Formula	Space group	Case	Theory	Index of refraction at λ = 589 nm (if hν is below the direct bandgap)	Optical birefringence at λ = 589 nm (provided ħω is below the direct bandgap)
F4 Li1 Mn1	P2_1/c	gap: HSE06, wavelength: 589, thickness: 500	r2SCAN+U with independent particles and HSE06's gap, at 589 nm	1.59	0.065